crystal & symmetry & method & formation energy [eV per atom] \\
\hline
CdPSeTe₂ & C2/m & r2SCAN+D3(BJ) & -0.22 \\